Simulation summary

GGA-PBEsol run on IrSi2, slab cut parallel to the (111) plane, ca. 10 Å thick, outermost silicon exchanged for germanium (remark: doubtful) finished: work function = 4.6 eV